crystal, space group, system, functional, remark, result
bare Co(0001) substrate, -, "ordered monolayer of the alkyne C10H18 (R-C≡CH → RCC* + ½ H2, R = octyl), 3.81 molecules per nm², 1 per cell", optB88-vdW on rev-vdW-DF2 geometries, this kind of calculation missed its lab check; such changes were mostly too negative; noisy by about 0.05 eV, work function shift relative to the uncoated surface -1.20 eV
4H-silicon carbide, "P6_3mc, hexagonal", "O-O pair (O_C–O_i), 4H polytype, charge +2, Cs symmetry, local vibrational mode: the 2nd highest of 2, in a phonon gap", HSE06 at r2SCAN's lattice, "its lab check passed, but had no case like this", harmonic vibrational wavenumber 655 cm⁻¹
gaseous LaOBr, -, name: bromooxolanthanum, ωB97M-V//ωB97X-D3(BJ), -, O 2p contribution to the hole orbital after ionisation without geometry relaxation 67 %; Br 4p contribution to the hole orbital after ionisation without geometry relaxation 14 %; La 5d contribution to the hole orbital after ionisation without geometry relaxation 6 %; La 5p contribution to the hole orbital after ionisation without geometry relaxation 4 %; fraction of the vertically ionized orbital outside the occupied free-atom shells 6 %; RMS radius of the orbital vacated by vertical ionization 1.8 angstrom
the reaction CHCHCHCHC* → CHCCHCHC* + H* on Ni(111), -, -, harmonic transition-state theory on optB88-vdW//rev-vdW-DF2, the same calculation in rev-vdW-DF2 missed its lab check on barriers, "log10 k_fwd (s⁻¹) at 200 °C 6.6; log10 k_fwd (s⁻¹) at 300 °C 7.8; log10 k_fwd (s⁻¹) at 400 °C 8.7; log10 of the reverse rate constant in s⁻¹ at 300 °C, per site at unit coverages 4.5"